amorphous In-Zn oxide (In:Zn = 5:1), In atom (bonded to 5 O at 2.08 to 2.18 Å), defect-free, quenched sample 6 by r²SCAN with semicore states (remark: such values missed their lab check, which had only other elements; a learned potential made the glass) → ¹¹⁵In quadrupolar coupling constant C_Q 238 MHz
amorphous In-Ga-Zn oxide (In:Ga:Zn = 2:3:1), In atom (with a share of the trapped electrons; neighbours O at 2.17, 2.31 and 2.47 Å; nearest metal Ga at 2.87 Å; 1.45 Å from the defect) at an O vacancy with one H 2.0 Å away (charge -1; as H on metal; the missing O was bonded to 1 In and 2 Ga; the metals nearest to the vacant site are In at 1.5 Å, Ga at 2.0 Å, Ga at 2.6 Å, Zn at 3.3 Å and Ga at 3.4 Å) by r2SCAN meta-GGA (remark: such values missed their lab check, which had only other elements; a learned potential made the glass; it may ionize in a larger cell; metals trap two of the electrons, and in HSE06 such forms are almost never as stable as charge +1; the sign means little, as η is near 1) → ¹¹⁵In quadrupolar coupling constant C_Q 281 MHz, asymmetry parameter η of the electric field gradient tensor 0.97